Simulation summary

tetragonal Ba2MgSi2O7, O-site vacancy (V_O), Wyckoff position 4e at (0.36, 0.86, 0.75) | DD-RSH-CAM (remark: further charges may be stable) | charge-state transition level (+/0) referenced to the VBM 4.81 eV | donor ionization energy (+/0) 3.73 eV
triclinic TeSe (space group P1, No. 1), H at an interstitial site (H_i) | HSE06 hybrid DFT | charge-state transition level (+/-) referenced to the VBM 0.81 eV | charge-state transition level (+/-) under the CBM 0.20 eV